Q: What does r2SCAN+rVV10 give for rhombohedral lithium hexafluorotantalate (R-3)?
A: The magnetic moment is 0.0 μB/atom.

Q: What does r2SCAN+rVV10 give for tetragonal Al4GeSb2Se (I-42m)?
A: The magnetic moment is 0.0 μB/atom.

Task: estimate the DFT-r2SCAN result for rhombohedral CdAlAsTe (R3m).
Answer: magnetic moment 0.0 μB/atom

Q: What does r2SCAN+D4 give for As4S5 (P21/m)?
A: The magnetic moment is 0.0 μB/atom.

Q: What does DFT-r2SCAN give for Ni5Ga6 (P-3m1)?
A: The magnetic moment is 0.0 μB/atom.

Task: estimate the DFT-r2SCAN result for SrCoGe2O6 (C2/c).
Answer: magnetic moment 0.0 μB/atom

Task: estimate the DFT-r2SCAN result for triclinic Ag24Mg7VF48 (P-1).
Answer: magnetic moment 0.1 μB/atom

Task: estimate the DFT-r2SCAN result for tetragonal ThAu2Si2 (I4/mmm).
Answer: magnetic moment 0.0 μB/atom